DFT results

Compound & Space group & Case & expt. & Method & Remark & Result \\
\hline
Hf6InBi & Pm-3 & lattice parameters set to Ti6InBi values & - & DFT-HSE06 & - & density of states within about 0.2 eV of the Fermi level 0.725 states/eV per atom \\
Cs2LiVI6 & P-3m1 & - & - & DFT-PBEsol & - & density of states within about 0.2 eV of the Fermi level 0.656 states/eV per atom; spin polarisation near the Fermi level 100 %; largest spin moment on one atom 1.919 μB \\
Ta2IrGe2 & P4/mbm & - & - & MS0 & - & density of states within about 0.2 eV of the Fermi level 0.786 states/eV per atom \\
W4Mo3 & R-3m & under biaxial strain of +2.4% in the (0001) plane & - & DFT-r2SCAN & - & density of states within about 0.2 eV of the Fermi level 0.455 states/eV per atom; energy relative to the unstrained cell 27.11 meV/atom; mean in-plane stress, positive in tension 11.32 GPa \\
Cs2MoBr5I & I4mm & - & - & AM05 & - & density of states within about 0.2 eV of the Fermi level 0.651 states/eV per atom; spin polarisation near the Fermi level 100 %; largest spin moment on one atom 1.618 μB \\
CoPd4In5 & P4/mmm & - & - & DFT-PBEsol & - & density of states within about 0.2 eV of the Fermi level 0.400 states/eV per atom; spin polarisation near the Fermi level -4.28 %; largest spin moment on one atom 0.651 μB \\
ZrSiGe2 & Pmm2 & - & - & DFT-r2SCAN & - & density of states within about 0.2 eV of the Fermi level 0.234 states/eV per atom \\
D022 VPt3 & I4/mmm & -2% uniaxial strain along [001] & unstrained VPt3 (phase not stated): ordered moment 1 μB (for V, 1.7 K, atomically ordered) & TM & - & density of states within about 0.2 eV of the Fermi level 0.925 states/eV per atom; mean Fermi velocity 3.086 10⁵ m/s; spin polarisation near the Fermi level 35.86 %; largest spin moment on one atom 0.717 μB \\
WOs2Ga & P4/mmm & - & - & vdW-DF3-opt1 & - & density of states within about 0.2 eV of the Fermi level 0.522 states/eV per atom; mean Fermi velocity 5.830 10⁵ m/s \\
LuCdSn2 & P4/nmm & - & - & r2SCAN+rVV10+SOC & - & density of states within about 0.2 eV of the Fermi level 0.410 states/eV per atom \\
Rh & - & +2.4% strain along the [111] axis, no transverse cell relaxation & - & WC & - & density of states within about 0.2 eV of the Fermi level 1.389 states/eV per atom; mean Fermi velocity 5.791 10⁵ m/s \\
Ca8Co & Fm-3m & -0.75% uniaxial strain along [110] & - & r2SCAN+rVV10 & doubtful & density of states within about 0.2 eV of the Fermi level 0.751 states/eV per atom \\
MnNi3S4 & P-43m & - & - & DFT-HSE06 & - & density of states within about 0.2 eV of the Fermi level 0.288 states/eV per atom \\
VSi & Fm-3m & - & - & DFT-r2SCAN & - & density of states within about 0.2 eV of the Fermi level 0.913 states/eV per atom; mean Fermi velocity 3.975 10⁵ m/s; energy relative to the P213 structure 477.4 meV/atom \\
CsNa2Bi & R3m & - & - & DFT (LDA) & - & density of states within about 0.2 eV of the Fermi level 0.222 states/eV per atom; mean Fermi velocity 1.570 10⁵ m/s \\
ZrNb2Si3Ge3 & C2 & - & - & SOGGA11 & - & density of states within about 0.2 eV of the Fermi level 0.251 states/eV per atom \\
Nb4SiC5 & R3m & lattice parameters set to Ge4SiC5 values & - & LAK & - & density of states within about 0.2 eV of the Fermi level 0.560 states/eV per atom \\
Sr2IrPtSi2 & P-4m2 & applied [100]–[001] shear of +5.4% & - & mBEEF & - & density of states within about 0.2 eV of the Fermi level 0.274 states/eV per atom; energy relative to the unstrained cell 4.002 meV/atom; shear stress 0.931 GPa \\
PbO2 & Fm-3m & - & - & MVS & - & density of states within about 0.2 eV of the Fermi level 0.204 states/eV per atom; mean Fermi velocity 1.942 10⁵ m/s \\
Au2SnSb2 & R-3m & under biaxial strain of +3% in the (0001) plane & - & DFT-PBEsol & - & density of states within about 0.2 eV of the Fermi level 0.506 states/eV per atom; energy relative to the unstrained cell 8.008 meV/atom; mean in-plane stress, positive in tension 1.775 GPa \\
1T-NbSe2 & P-3m1 & +2.4% strain along the [11-20] axis, no transverse cell relaxation & - & GFN1-xTB (tight binding) & - & density of states within about 0.2 eV of the Fermi level 1.253 states/eV per atom; mean Fermi velocity 1.920 10⁵ m/s; energy relative to the unstrained cell 3.408 meV/atom; uniaxial stress, positive in tension 2.256 GPa \\
NaRuFeP2 & I-4m2 & - & - & MS-B86bl & - & density of states within about 0.2 eV of the Fermi level 0.621 states/eV per atom \\
Ta3Zr2CN4 & P3m1 & - & - & DFT-r2SCAN & - & density of states within about 0.2 eV of the Fermi level 0.508 states/eV per atom; shear modulus (Hill average) 173.0 GPa; Young's modulus (Hill average) 432.4 GPa; elastic constant C11 543.0 GPa; elastic constant C12 170.8 GPa; elastic constant C13 108.1 GPa \\
TiMnS8 & P422 & - & - & mTASK & - & density of states within about 0.2 eV of the Fermi level 0.225 states/eV per atom \\